ordered Cs0.5Rb0.5H in P4/mmm; r2SCAN meta-GGA; ρ_calc: 3.61 g/cm^3; formation energy ΔE_cp relative to the most competing phases: 32 meV/atom; cohesive energy per atom: 1.75 eV/atom
Zr5Pb3Po in P6_3/mcm; DFT (PBEsol); ρ_calc: 10.31 g/cm^3; electronic DOS g(E_F): 0.29 per eV per atom
strontium trisulfide (SrS3) in P-42_1m; r2SCAN+rVV10; ρ_calc: 3.46 g/cm^3; formation energy ΔE_cp relative to the most competing phases: 12 meV/atom; cohesive energy per atom: 4.03 eV/atom
dithallium oxide (Tl2O) in R-3m; r2SCAN+rVV10; ρ_calc: 10.36 g/cm^3; formation energy ΔE_cp relative to the most competing phases: -82 meV/atom; cohesive energy per atom: 3.20 eV/atom; vs lab value: density = 10.36 g/cm³ (rhombohedral), cohesive energy = 2.69 eV per atom (heats of formation)
rubidium hydroxide (RbOH) in P4/nmm; r2SCAN meta-GGA; ρ_calc: 3.60 g/cm^3; formation energy ΔE_cp relative to the most competing phases: 40 meV/atom; cohesive energy per atom: 3.34 eV/atom; vs lab value: RbOH (P21/m): density = 3.202 g/cm³ (284 K)
beta-hafnium molybdate in C2/c; r2SCAN meta-GGA; ρ_calc: 5.83 g/cm^3; formation energy ΔE_cp relative to the most competing phases: -6 meV/atom; cohesive energy per atom: 6.22 eV/atom
Ba4PtHg3 in Im-3m; r2SCAN+rVV10; ρ_calc: 8.56 g/cm^3; formation energy ΔE_cp relative to the most competing phases: 71 meV/atom; cohesive energy per atom: 2.75 eV/atom; electronic DOS g(E_F): 0.71 per eV per atom
Cr2VN3 in P-62m; r2SCAN meta-GGA; ρ_calc: 6.69 g/cm^3; formation energy ΔE_cp relative to the most competing phases: 236 meV/atom; cohesive energy per atom: 5.13 eV/atom; electronic DOS g(E_F): 0.43 per eV per atom
cesium orthomolybdate (Cs2MoO4) in Cm; r2SCAN meta-GGA; ρ_calc: 4.31 g/cm^3; cohesive energy per atom: 4.85 eV/atom; vs lab value: Cs2MoO4 (orthorhombic, Pnma): density = 4.36 g/cm³ (ceramic, 298 K, theoretical density from X-ray lattice parameters, powder XRD)
BaHgSiTe4 in I-4; r2SCAN+rVV10; ρ_calc: 5.86 g/cm^3; formation energy ΔE_cp relative to the most competing phases: 17 meV/atom; cohesive energy per atom: 3.25 eV/atom
tetragonal strontium zirconium trioxide in I4/mcm; r2SCAN meta-GGA; ρ_calc: 5.41 g/cm^3; formation energy ΔE_cp relative to the most competing phases: 10 meV/atom; cohesive energy per atom: 6.78 eV/atom; vs lab value: density = 5.3 g/cm³ (tetragonal perovskite, 1173 K, theoretical density)
CaPtSn in F-43m; r2SCAN meta-GGA; ρ_calc: 8.03 g/cm^3; formation energy ΔE_cp relative to the most competing phases: 193 meV/atom; cohesive energy per atom: 4.48 eV/atom; electronic DOS g(E_F): 0.73 per eV per atom